{"compound": "CdSnAsP", "space_group": "I2_12_12_1", "method": "r²SCAN+rVV10", "nearest-neighbour bond length d(Sn–P) [Å]": 2.53, "nearest-neighbour bond length d(Cd–P) [Å]": 2.57, "nearest-neighbour bond length d(Sn–As) [Å]": 2.60}
{"compound": "gallium(II) telluride", "space_group": "C2/m", "method": "r²SCAN+rVV10", "NN Ga–Ga separation [Å]": 2.43, "nearest-neighbour bond length d(Ga–Te) [Å]": 2.68}
{"compound": "vanadium antimonate", "space_group": "I4_1md", "method": "r2SCAN", "nearest-neighbour bond length d(Sb–O) [Å]": 1.97, "nearest-neighbour bond length d(V–O) [Å]": 1.97}
{"compound": "magnesium metastannate", "space_group": "R3c", "method": "r2SCAN", "nearest-neighbour bond length d(Sn–O) [Å]": 2.03, "nearest-neighbour bond length d(Mg–O) [Å]": 2.04}